A (010)-oriented film of AgRhSr4 (about 14 Å thick, orientation given in the ordered crystal's axes, with lanthanum in place of the outermost strontium) was studied in BEEF-vdW, where its density of states within about 0.2 eV of the Fermi level equals 0.888 states/eV per atom. Within r2SCAN, a (11-20)-oriented surface of rhombohedral PdIr2Fe (space group R3m, rhombohedral) (6.7 Å thick layer) is found to have a density of states within about 0.2 eV of the Fermi level of 0.916 states/eV per atom, a spin polarisation near the Fermi level of 23.15 % and a largest spin moment on one atom of 3.279 μB. A (100)-oriented surface of tetragonal CrCuBaAs2 (space group I-4m2, tetragonal) (8.1 Å thick layer) was studied in WC, where its density of states within about 0.2 eV of the Fermi level equals 0.382 states/eV per atom, its spin polarisation near the Fermi level equals 97.64 % and its largest spin moment on one atom equals 3.555 μB. A (110)-oriented surface of tetragonal TaCrC2 (space group P4/mmm, tetragonal) (10.8 Å thick layer) was studied in LDA, where its density of states within about 0.2 eV of the Fermi level equals 0.846 states/eV per atom, its spin polarisation near the Fermi level equals 12.76 % and its largest spin moment on one atom equals 1.481 μB. Within PBEsol, PtPd6Au2 (space group C2/m) is found to have a density of states within about 0.2 eV of the Fermi level of 1.544 states/eV per atom, a shear modulus (Hill average) of 53.51 GPa, a Young's modulus (Hill average) of 147.8 GPa, a Poisson's ratio (Hill average) of 0.381, a longitudinal speed of sound in a polycrystal of 4.306 km/s and a transverse speed of sound in a polycrystal of 1.889 km/s. The (001) surface of V2Ni3 (space group Cmcm) (4.1 Å film) was studied in PBEsol+SOC, where its density of states within about 0.2 eV of the Fermi level equals 1.441 states/eV per atom, its largest spin moment on one atom equals 0.351 μB and its largest orbital moment on one atom, in size equals 0.003 μB. Within PBEsol, ZrMo2B4 (space group Immm) is found to have a density of states within about 0.2 eV of the Fermi level of 0.359 states/eV per atom, a shear modulus (Hill average) of 210.8 GPa, a Young's modulus (Hill average) of 510.4 GPa, a Poisson's ratio (Hill average) of 0.210, a longitudinal speed of sound in a polycrystal of 8.655 km/s and a transverse speed of sound in a polycrystal of 5.241 km/s. A (100)-oriented surface of orthorhombic AgMo6 (space group Fmmm, orthorhombic) (7.8 Å thick layer) was studied in PBEsol, where its density of states within about 0.2 eV of the Fermi level equals 0.909 states/eV per atom.